Crystal  System  Method  Remark  Result
CH3CH(CH3)NH2 adsorbed on the Si-terminated CoSi2(111) surface  -  RPBE//rev-vdW-DF2  the same calculation in rev-vdW-DF2 missed its lab check on binding energies  harmonic free energy of adsorption at 10 Pa (200 °C) 0.83 eV; harmonic free energy of adsorption at 10 Pa (300 °C) 1.08 eV; harmonic free energy of adsorption at 10 Pa (400 °C) 1.33 eV
reaction Cu(P(CH3)3)(acac)* → Cu(CH3C(O)CHC(CH2)O)(P(CH3)3)* + H* on Al-terminated θ-CuAl2(001)  acac: acetylacetonate  rev-vdW-DF2  a reactant or product has no intact minimum  C-H distance in the transition state (breaking bond) 1.70 Å; magnitude of the transition state's imaginary frequency (rigid slab) 1186 cm-1; net Bader charge on the adsorbate in the transition state -3.71 e; zero-point correction to the forward barrier -0.22 eV